DFT results

crystal & space group & case & lab value & method & remark & result \\
\hline
GaTe (gallium(II) telluride) & - & sheet, two monolayers stacked with a 180° twist, tellurium over hollow sites & - & PBE0@PBE & - & calculated band gap E_g 2.00 eV \\
rhombohedral CdPb3S2Se2 & #166 & superlattice with a 4 + 4 repeat & - & DFT (PBEsol) & doubtful & conduction-band effective mass 0.15 m_0 \\
Pb2MnSe2Te & P3m1 & - & - & DFT (PBE) & - & max. atomic spin moment m_s 4.130 μB \\
tetragonal Cd4S2SeTe & #121 & - & - & DFT (PBEsol) & - & cell parameter a 6.065 Å; unit-cell parameter c 12.10 Å; density ρ 5.375 g/cc; mean nearest-neighbour distance 2.591 Å; average distance from Cd to its 4 nearest neighbors 2.627 Å \\
orthorhombic HgS2Zn & #31 & - & - & PET-MAD-S 1.6 (machine-learned potential) & - & compression modulus 63 GPa \\
monoclinic Co2IrPt & #12 & - & - & SevenNet-0 (machine-learned potential) & - & E_form 0.01 eV atom⁻¹ \\
MoS2 (molybdenum disulphide) & - & sheet, two monolayers stacked with a 180° twist, sulfur over hollow sites & - & DFT-LDA & - & valence band maximum below the vacuum level 5.41 eV \\
monoclinic AlAs2Ga2InP2 & #6 & superlattice with a 1 + 1 repeat & - & GW (G0W0 from PBE) & - & calculated band gap E_g 1.17 eV \\
Mn3InC & Pm-3m & - & - & r2SCAN meta-GGA & - & net magnetic moment μ 1.68 μ_B/atom \\
SnS2 & - & sheet, two layers, turned 180°, S over Sn & - & PBE+D3(BJ) & - & calculated minimum direct band gap 1.625 eV \\
monoclinic IrNb2PtW4 & #6 & - & - & DFT-LDA & - & cell volume per atom 15.6 A^3/atom \\
Sb2Se2Te & - & sheet & - & SCAN & - & valence band maximum below the vacuum level 5.64 eV \\
AlSb & F-43m & - & formation enthalpy -12.034 kcal/mol, or -0.26092 eV/atom (298 K) & r2SCAN meta-GGA & - & E_form -0.26 eV atom⁻¹ \\
trigonal SSe3W2 & #156 & - & - & PBE+D3(BJ) & - & directional harmonic mean hole mass ⟨1/m_h*⟩⁻¹ 0.776 m_0 \\
Si6GeCSn4 & Pmn21 & 2 + 2 superlattice & - & PET-OMAD-S (machine-learned potential) & - & cell volume per atom 22.4 A^3/atom \\
LiCuTa2O6 & R-3 & 2 + 2 superlattice & - & DFT (PBEsol) & - & elastic Debye temperature θ_D 455.6 K \\
orthorhombic CoNiPdPt & #47 & - & - & DFT (PBEsol) & - & cell volume per atom 12.8 A^3/atom \\
GaSbSe2Te & - & sheet, two monolayers stacked with a 180° twist, selenium above selenium & - & MS2 & - & calculated band gap E_g 0.00 eV \\
orthorhombic MoNi6Sn & #25 & superlattice with a 1 + 1 repeat & - & DFT (PBEsol) & - & density ρ 9.880 g/cc; mean nearest-neighbour distance 2.496 Å; cell parameter a 4.191 Å; lattice parameter b 5.108 Å; unit-cell parameter c 4.450 Å; average distance from Mo to its 12 nearest neighbors 2.551 Å \\
monoclinic CoFe2Ni2 & #8 & - & - & MACE-MPA-0 (machine-learned potential) & - & cell volume per atom 11.4 A^3/atom \\
hexagonal GeKSb & #186 & - & - & r2SCAN meta-GGA & - & compression modulus 29 GPa \\
trigonal CMo2N3Ti2 & #156 & - & - & r2SCAN meta-GGA & doubtful & DOS near E_F (about ±0.4 eV) 0.409 states/eV per atom; spin polarisation of the electronic states near the Fermi level -21.85 %; max. atomic spin moment m_s 0.565 μB \\
tetragonal PbBrCl (lead chlorobromide) & #113 & superlattice with a 2 + 2 repeat & - & PET-OMAD-S (machine-learned potential) & - & cell volume per atom 35.1 A^3/atom \\
cubic Rh (rhodium metal) & #225 & - & band gap 0 eV (a metal, no gap) & r2SCAN meta-GGA & - & calculated band gap E_g 0.00 eV \\